DFT results

CaMgVI6 [P312, trigonal]; r2SCAN+D3(BJ)-ATM; largest spin moment on one atom 2.791 μB; energy of mixing from Mg2VI6 and Ca2VI6 in the P-31m structure 4.795 meV/atom
TiRuCoGa [F-43m, cubic], at p = 2 GPa; GGA-PBEsol; lowest optical phonon at the zone centre (negative if imaginary) 232.2 cm⁻¹